DFT results

compound	symmetry	system	method	remark	result
TiRh₃Au₅	Imm2	-	MS-PBEl	-	density of states within about 0.4 eV of the Fermi level 0.751 states/eV per atom
WPt₃CuAg	I4/mmm	-	OFR2	-	density of states within about 0.4 eV of the Fermi level 0.640 states/eV per atom
Y₂Ir₃Ga	R3̄m	Ge_Ga, 1 of 4 replaced	vdW-DF-cx	-	density of states within about 0.4 eV of the Fermi level 0.622 states/eV per atom
IrCo₁₄Ni	P4/mmm	-	r2SCAN+rVV10	-	density of states within about 0.4 eV of the Fermi level 0.805 states/eV per atom; spin polarisation near the Fermi level -65.44 %; largest spin moment on one atom 2.004 μB
Sc₃AsTe₃	P2₁/m	-	DFT (r2SCAN)	-	density of states within about 0.4 eV of the Fermi level 0.163 states/eV per atom
Mg₃RhPd₂Ga₃	P6̄2m	Cu_Mg, 1 of 9 replaced	hybrid DFT (HSE06)	-	density of states within about 0.4 eV of the Fermi level 0.336 states/eV per atom
Ca₅Au₄In	P4/mmm	-	DFT (LDA)	-	density of states within about 0.4 eV of the Fermi level 0.569 states/eV per atom
NbWS₂Se₂	P3m1	As_Se (site 3 of 4), 1 of 16 replaced	r2SCAN+rVV10	doubtful: the cells may differ in a second way, such as a distortion that only some of them made, so their differences needn't come from the stated change	density of states within about 0.4 eV of the Fermi level 0.367 states/eV per atom
IrCo6Ni5	Cmmm	neutral Ni vacancy (site 3 of 3), 36-atom cell	DFT (LDA)	-	density of states within about 0.4 eV of the Fermi level 1.385 states/eV per atom; spin polarisation near the Fermi level -48.20 %; net spin moment of the cell 40.3 μB; largest spin moment on one atom 1.640 μB
Mo3VSe8	Pmm2	-	BEEF-vdW	-	density of states within about 0.4 eV of the Fermi level 0.360 states/eV per atom
Nb₂Mo₂S₇Se	P3m1	-	DFT (LDA)	-	density of states within about 0.4 eV of the Fermi level 0.371 states/eV per atom
CaMg₄Rh	Pmma	Cd_Mg (6-fold site), 1 of 16 replaced	DFT-PBEsol	-	density of states within about 0.4 eV of the Fermi level 0.528 states/eV per atom
TiNbSi	P31m	W substituting for Ti, 1 in 9	optB88-vdW	-	density of states within about 0.4 eV of the Fermi level 0.801 states/eV per atom
La₂Ag₂Al₃	C2/m	-	DFT (r2SCAN)	-	density of states within about 0.4 eV of the Fermi level 0.591 states/eV per atom
In2Te	P-3m1	I substituting for Te, 1 in 9	hybrid DFT (HSE06)	doubtful	density of states within about 0.4 eV of the Fermi level 0.213 states/eV per atom
LaNiN	P42/mmc	-	hybrid DFT (HSE06)	-	density of states within about 0.4 eV of the Fermi level 0.181 states/eV per atom